DFT results

| formula | theory | separation work [J/m2] | shortest film–substrate distance [angstrom] | dipole potential step across the interface [eV] |
|---|---|---|---|---|
| orthorhombic MoO$_3$ (100)/hexagonal SrCuAs (10$\bar{1}$0) interface | r²SCAN+rVV10 | 1.17 | 1.89 | 3.15 |